Simulation summary

## unsupported 2-cation-layer (001) slab cleaved from ferroelectric o-ZrO$_2$ (Pca21), polar axis along c, uptake of 2 H$_2$O per face per 27 Å² cell, face polarity as cut
r2SCAN+rVV10 results
remark: not checked against measurements; the film left that phase as it relaxed, and what it became depends on the search
mean cation Bader charge Q$_B$ in cation layer 1 from the positively polarised surface: 2.71 e
mean cation Bader charge Q$_B$ in cation layer 2 from the positively polarised surface: 2.71 e

## isolated slab with 6 metal-atom layers built from bulk P21/c Hf$_{0.5}$Zr$_{0.5}$O$_2$ in the (100) orientation, Hf and Zr occupying alternate planes, -3% equibiaxial strain, adsorbate-free
r2SCAN+rVV10 results
remark: not checked against measurements
layer-averaged cation Bader charge (cation layer 1 from the surface, mean of top and bottom): 2.58 e
layer-averaged cation Bader charge (cation layer 2 from the surface, mean of top and bottom): 2.65 e
layer-averaged cation Bader charge (cation layer 3 from the surface, mean of top and bottom): 2.66 e

## unsupported w-AlN(0001) film (P6_3mc, 10 cation layers), 2×2 slab, positive and negative faces covered with OH⁻ and H⁺, respectively, at 3 per 33 Å² each
r2SCAN+rVV10 results
remark: not checked against measurements
mean cation Bader charge Q$_B$ in cation layer 1 from the positively polarised surface: 2.44 e
mean cation Bader charge Q$_B$ in cation layer 2 from the positively polarised surface: 2.42 e
mean cation Bader charge Q$_B$ in cation layer 3 from the positively polarised surface: 2.41 e
mean cation Bader charge Q$_B$ in cation layer 4 from the positively polarised surface: 2.41 e
mean cation Bader charge Q$_B$ in cation layer 5 from the positively polarised surface: 2.41 e
mean cation Bader charge Q$_B$ in cation layer 6 from the positively polarised surface: 2.41 e

## a free-standing (111) film of 5 cation layers cut from polar orthorhombic (Pca21) HfO2, polar axis c, with 1 × (3 O replaced by 2 N) on each face per 45 Å² cell
r2SCAN+rVV10 results
remark: not checked against measurements
mean cation Bader charge Q$_B$ in cation layer 1 from the positively polarised surface: 2.57 e
mean cation Bader charge Q$_B$ in cation layer 2 from the positively polarised surface: 2.60 e
mean cation Bader charge Q$_B$ in cation layer 3 from the positively polarised surface: 2.66 e
mean cation Bader charge Q$_B$ in cation layer 4 from the positively polarised surface: 2.64 e
mean cation Bader charge Q$_B$ in cation layer 5 from the positively polarised surface: 2.55 e

## I41/amd TiO$_2$ (anatase) as a freestanding (001) slab 6 cation layers thick, (2×2) surface cell, 2 extra O in peroxide form per face per 57 Å²
r2SCAN+rVV10 results
remark: not checked against measurements
layer-averaged cation Bader charge (cation layer 1 from the surface, mean of top and bottom): 2.29 e
layer-averaged cation Bader charge (cation layer 2 from the surface, mean of top and bottom): 2.36 e
layer-averaged cation Bader charge (cation layer 3 from the surface, mean of top and bottom): 2.36 e

## freestanding corundum-type Al$_2$O$_3$ (α phase, R$\bar{3}$c) nanosheet with (10$\bar{1}$0) faces and a thickness of 12 cation layers, planes indexed using lattice constants 4.8, 4.8, 13.0 Å, after adsorption of 2 H$_2$O on each face of the 62 Å² cell
r2SCAN+rVV10 results
remark: not checked against measurements
layer-averaged cation Bader charge (cation layer 1 from the surface, mean of top and bottom): 2.50 e
layer-averaged cation Bader charge (cation layer 2 from the surface, mean of top and bottom): 2.51 e
layer-averaged cation Bader charge (cation layer 3 from the surface, mean of top and bottom): 2.52 e
layer-averaged cation Bader charge (cation layer 4 from the surface, mean of top and bottom): 2.52 e
layer-averaged cation Bader charge (cation layer 5 from the surface, mean of top and bottom): 2.52 e
layer-averaged cation Bader charge (cation layer 6 from the surface, mean of top and bottom): 2.52 e